r2SCAN predicts that a neutral vacant titanium site (site 3 of 4) in HfTi5C3 (space group C2/m) (periodic cell with 36 atoms) has an average outward displacement of the defect's nearest neighbors of 0.110 angstrom and a maximum host-atom displacement Δr_max of 0.204 angstrom.
HSE03 predicts that the (11-20) surface of ZnHfN2 (space group R-3m) (13.2-Å-thick slab) has an ionisation energy of 4.72 eV.
r2SCAN gives mercury replacing zinc in Cu2ZnSiSTe3 (space group Cm) (1 of 4 replaced) an energy of substitution of 0.84 eV.
PBEsol gives the (10-10) surface of Mo3Co3Al2 (space group R32) (6.0 Å film) a WF of 4.63 eV.
TASK predicts that gold replacing zirconium in reidite (ZrSiO4) (space group I4_1/a) (25% Au substitution) has a net magnetic moment of the simulation cell (spin only) of 0.997 Bohr magnetons and a largest local spin magnetic moment μ_spin of 0.424 Bohr magnetons.
r2SCAN predicts that the (100) surface of Ca2Ir2In (space group P4/mbm) (6.9 Å film) has a γ_surf of 1.14 J m-2.
HSE06 gives the (010) surface of ordered CsCuS0.5Se0.5 (space group Amm2) (10.7-Å-thick slab) an ionisation energy of 3.01 eV.
r2SCAN predicts that the (100) surface of Ti5Zn2Al (space group I4/mmm) (5.9-Å-thick slab) has a γ_surf of 1.93 J m-2.
HSE12 gives the (001) surface of Cr3Rh4 (space group C2/m) (11.6-Å-thick slab) a computed band gap of 0.00 eV.
r2SCAN gives nickel replacing palladium (5-fold site) in Y2Pd3ZnSi4 (space group P-4m2) (1 of 12 replaced) an energy of substitution of -0.16 eV.
optB88-vdW predicts that Ti3SnH (space group Pm-3m) has a density of electronic states g(E) within roughly 0.4 eV on either side of the Fermi level of 1.075 states/eV per atom.
HSE06 predicts that the (010) surface of Ba2Se3 (space group Cmc2_1) (4.4-Å-thick slab) has a computed minimum direct band gap of 2.867 eV.
r2SCAN predicts that Cu7Au (space group P-6m2) has a calculated density of 10.78 g/cm3, an average nearest-neighbour interatomic distance of 2.552 angstrom, an a-axis lattice constant of 5.202 angstrom, a unit-cell parameter c of 4.218 angstrom, a mean separation ⟨d⟩ between copper and its 12 closest neighbors of 2.593 angstrom and a mean separation ⟨d⟩ between gold and its 12 closest neighbors of 2.612 angstrom.
r²SCAN+rVV10 predicts that a neutral vacant titanium site (site 2 of 4) in ordered Zr0.125Ti0.875N (space group Cmmm) (periodic cell with 32 atoms) has a density of electronic states g(E) within roughly 0.4 eV on either side of the Fermi level of 0.367 states/eV per atom.
PBEsol gives Si11C (space group P-4m2) a density of electronic states g(E) within roughly 0.4 eV on either side of the Fermi level of 0.076 states/eV per atom.
HSE06 predicts that Re substituting for Mo (site 3 of 4) in Nb3Mo13 (space group Pm-3m) (1 in 26) has a density of electronic states g(E) within roughly 0.4 eV on either side of the Fermi level of 0.375 states/eV per atom.
OFR2 gives CaLaAuGe (space group F-43m) a density of electronic states g(E) within roughly 0.4 eV on either side of the Fermi level of 0.291 states/eV per atom.
HSE06 gives a neutral vacant phosphorus site (next to 4 Ga) in In2Ga3P3S3 (space group Pm) (periodic cell with 33 atoms) a computed gap between the highest occupied and lowest unoccupied levels of 0.000 eV.
HSE06 gives a neutral silicon interstitial in Co3Al3Si (space group R-3m) (periodic cell with 28 atoms) (remark: doubtful) a net magnetic moment of the simulation cell (spin only) of 7.895 Bohr magnetons.
r²SCANh predicts that V2O5 (space group C2/m) has a computed widest gap in the density of states around EF of 3.012 eV and a computed gap between the highest occupied and lowest unoccupied levels of 3.012 eV. Experiment gives V2O5 (Pmmn) a band gap of 2.17 eV (n-type, bulk oxide).
OFR2 predicts that Ta2GaC MAX phase has a density of electronic states g(E) within roughly 0.4 eV on either side of the Fermi level of 0.358 states/eV per atom.
PBEsol gives the (010) surface of Sc3As2Se (space group Immm) (10.8-Å-thick slab) a γ_surf of 0.69 J m-2.
PBEsol gives Ge substituting for As (site 1 of 2) in Ba8AgAs5 (space group I-4) (10% Ge) a net magnetic moment of the simulation cell (spin only) of 1 Bohr magnetons.
PET-OMat-S (machine-learned potential) gives the (100) surface of Ni3In (space group I4/mmm) (5.7 Å film) a γ_surf of 1.66 J m-2.